1. NbVN2 (space group P-6m2), Ta substituting for Nb, 25% Ta: PBEsol density of states N(E) averaged over approximately E_F ± 0.4 eV 0.205 states/eV per atom